Computed values

vdW-DF-cx run on MgCdSSe [Pmc2_1], (010) slab, 21.5 Å film finished: ionization potential = 6.16 eV